Computed values

formula; symmetry; system; functional; result
ZrSe2S; P2_1/m; temperature: 300 K; r2SCAN+rVV10; "frequency below which heat is carried in 100 nm grains (50%) 64 cm-1; frequency below which heat is carried in 100 nm grains (90%) 141 cm-1"
Al7Te10; R32; -; r2SCAN+rVV10; calculated band gap 1.7 eV
Ag2MnInS4; I-4; -; DFT (r2SCAN); "highest phonon frequency 328 cm-1; mean phonon frequency 172 cm-1; Debye temperature of the mean phonon frequency 331 K; widest phonon gap 46 cm-1; zero point energy 32.1 meV/atom; isochoric specific heat at 298 K 0.360 J/(g K)"
RhBr3; C2/m; -; r2SCAN+rVV10; nearest neighbours (Rh–Br) 2.48 Å